DFT results

crystal; case; theory; remark; ¹⁷O quadrupolar coupling constant CQ [MHz]; site spin magnetisation (Voronoi-cell integration) [electrons]
low quartz (SiO2); germanium–phosphorus complex (GeSi–PSi), charge 0, spin 1/2, about C1 symmetry, nucleus: O with 1 P at 1.49 Å and 1 Ge at 2.12 Å, 2.12 Å from the atom with the most spin; r2SCAN on HSE06 geometries; this charge is never the stable one; -4.95; 0.151